Simulation summary

Q: What does DFT-PBEsol give for Ge<sub>5</sub>SiN<sub>8</sub> (space group I-4)?
A: The theoretical widest gap near the Fermi level is 2.208 eV and the theoretical gap between filled and empty levels is 2.208 eV.

Q: What does DFT-PBE give for a substitutional In impurity at the Cd site in CdO (space group F-43m) (on 1 of 16 sublattice sites) (remark: doubtful)?
A: The substitution energy is -1.4 eV.

Q: What does DFT-PBEsol give for Pd<sub>2</sub>PtCo<sub>3</sub>O<sub>6</sub>(100) surface (space group C2/m) (9.8 Å slab)?
A: The density of states within about 0.2 eV of the Fermi level is 0.560 states/eV per atom.

Task: estimate the PET-OMAD-S (machine-learned potential) result for the (0001) surface of hcp Ru (space group P63/mmc) (10.6 Å film).
Answer: surface energy 2.8 J/m²

Task: estimate the DFT-PBE result for TiTaSi<sub>2</sub>(010) surface (space group Immm) (6.8 Å slab).
Answer: work function 3.8 eV

Q: What does DFT-r2SCAN give for BaCdAsF(100) surface (space group P4/nmm) (8.8 Å slab)?
A: The ionization potential is 3.6 eV.

Q: What does DFT-PBE give for Rh(111) surface (11.1 Å slab)?
A: The surface energy is 2.0 J/m².

Q: What does TPSS give for Hf<sub>2</sub>TiVO<sub>8</sub> (space group Pm)?
A: The largest spin moment on one atom is 0.942 μB.

Task: estimate the SevenNet-0 (machine-learned potential) result for K2O6BrCl (space group R3m).
Answer: shear modulus (Hill average) 4.35 GPa, Young's modulus (Hill average) 11.73 GPa, elastic constant C11 26.01 GPa, elastic constant C12 15.40 GPa, elastic constant C13 8.80 GPa and elastic constant C33 12.04 GPa

Task: estimate the DFT-r2SCAN result for a substitutional Al impurity at the In site (next to 1 As and 3 P) in In<sub>2</sub>Ga<sub>4</sub>P<sub>3</sub>As<sub>3</sub> (space group P1) (on 1 of 6 sublattice sites).
Answer: theoretical widest gap near the Fermi level 1.190 eV and theoretical gap between filled and empty levels 1.190 eV

Task: estimate the PBE+D3(BJ) result for an isolated sheet of Mg<sub>2</sub>SnBr<sub>6</sub> (space group C2/m) (1-layer).
Answer: mean distance to the nearest neighbour 2.717 Å, height between the outermost atoms 3.333 Å, lattice constant a 3.925 Å and lattice constant b 21.08 Å

Task: estimate the PBE0@PBE result for InGaP<sub>2</sub>(110) surface (space group Pmn2<sub>1</sub>) (3.6 Å slab).
Answer: ionization potential 5.4 eV